freestanding (011)-oriented Hf0.5Zr0.5O2 thin film 8 cation layers thick, cut from the ferroelectric orthorhombic Pca2_1 phase, polar c axis, layer-by-layer Hf/Zr ordering, 1 adsorbed HCl per face per 37 Å² surface unit cell by r2SCAN+rVV10 (remark: not checked against measurements; it may have no barrier to the lower form; only metastable) => interlayer relaxation between cation layers 1 and 2 relative to the bulk (numbered from the positive polar surface) -13.9 %, interlayer relaxation between cation layers 2 and 3 relative to the bulk (numbered from the positive polar surface) 8.0 %, interlayer relaxation between cation layers 3 and 4 relative to the bulk (numbered from the positive polar surface) -1.9 %, interlayer relaxation between cation layers 4 and 5 relative to the bulk (numbered from the positive polar surface) 5.1 %, interlayer relaxation between cation layers 5 and 6 relative to the bulk (numbered from the positive polar surface) -5.4 %, interlayer relaxation between cation layers 6 and 7 relative to the bulk (numbered from the positive polar surface) 8.0 %
isolated slab with 6 metal-atom layers built from bulk antipolar Pbca ZrO2 in the (100) orientation, Miller indices referred to a 10.1 × 5.3 × 5.1 Å cell, clean surface by r2SCAN+rVV10 (remark: this method missed its lab check) => surface relaxation of the metal-layer spacing d_1,2 compared with the bulk crystal (first layer outermost, mean of both surfaces) -2.1 %, surface relaxation of the metal-layer spacing d_2,3 compared with the bulk crystal (first layer outermost, mean of both surfaces) 0.2 %, surface relaxation of the metal-layer spacing d_3,4 compared with the bulk crystal (first layer outermost, mean of both surfaces) -0.2 %
freestanding (101)-oriented HfO2 thin film 8 cation layers thick, cut from the ferroelectric orthorhombic Pca2_1 phase, polar axis c, with 1 × (O²⁻ added on the positive face and O²⁻ taken off on the negative face) per 36 Å² cell by r2SCAN+rVV10 (remark: not checked against measurements) => interlayer relaxation between cation layers 1 and 2 relative to the bulk (numbered from the positive polar surface) -8.9 %, interlayer relaxation between cation layers 2 and 3 relative to the bulk (numbered from the positive polar surface) 0.4 %, interlayer relaxation between cation layers 3 and 4 relative to the bulk (numbered from the positive polar surface) -2.9 %, interlayer relaxation between cation layers 4 and 5 relative to the bulk (numbered from the positive polar surface) -0.5 %, interlayer relaxation between cation layers 5 and 6 relative to the bulk (numbered from the positive polar surface) -1.4 %, interlayer relaxation between cation layers 6 and 7 relative to the bulk (numbered from the positive polar surface) 1.4 %
a free-standing (100) film of 2 cation layers cut from brookite (Pbca) TiO2, indexed on a 9.2 × 5.4 × 5.1 Å cell, bare by r2SCAN+rVV10 (remark: this method missed its lab check; the film left that phase as it relaxed, and what it became depends on the search) => surface relaxation of the metal-layer spacing d_1,2 compared with the bulk crystal (first layer outermost, mean of both surfaces) -12.3 %